PBEsol predicts that the band of the bend of OH bonded to Si (mixed with the Si-O stretch of OH bonded to Si; motion of the slab's own bonds; the lower in wavenumber of 2 such; 2 modes per cell) at the reacting site before the step Zn-O-H* + HfCl4 → Zn-O-HfCl3* + HCl (earlier: ZnMe2 binds at O-H and loses Me as CH4, then H2O replaces the grafted group's Me with OH, releasing CH4) on α-cristobalite SiO2(101) with 4.9 single silanols per nm² (1.6 nm² cell) (remark: not checked against measurements) has an IR intensity per cell with the field normal to the surface of 33 km/mol. rev-vdW-DF2 gives the band of the antisymmetric deformation of CH3 bonded to Si (2 modes per cell) at the reacting site after the step SiH3CH3(g) → SiH2CH3* + H* (at two bonded surface atoms (bare Ge and bare Ge)) on otherwise H-covered Si(110) (1.3 nm² cell) (remark: not checked against measurements; the product may have lower forms) an IR intensity per cell with the field normal to the surface of 0.9 km/mol. r²SCAN+rVV10 gives the band of the C-H stretch of CH3 bonded to N (the highest in wavenumber of 3 such; 3 modes per cell) at the reacting site after the step Ti(NMe2)4 → Ti(NMe2)3* + NMe2* on Ru(0001), with a quarter layer of O in hcp hollows (2×2) (1.0 nm² cell) (remark: not checked against measurements; the product may have lower forms) an IR intensity per cell with the field normal to the surface of 59 km/mol.